Simulation summary

CsCu3S2 (space group #164) / PBE / hole effective mass (harmonic mean over directions): 0.758 m0
BeLa2As2Te (space group #187) / PW91 / hole effective mass (harmonic mean over directions): 0.446 m0
Ge2Y2Te5 (space group #164) / RPBE / hole effective mass (harmonic mean over directions): 0.496 m0
Ca2TiGeN4 (space group #82), (001) biaxial strain, ε = -3% / PBEsol / hole effective mass (harmonic mean over directions): 1.878 m0 / strain energy: 7.648 meV per atom / mean in-plane stress σ_∥ (positive = tensile): -2.530 GPa